(100) tetragonal Rb2NaZrOF5 surface [I4mm, no. 107], 9.2-Å-thick slab by HSE06 → calculated band gap 5.73 eV
orthorhombic Zn3STe2 [Imm2, no. 44] by HSE06 → calculated band gap 1.98 eV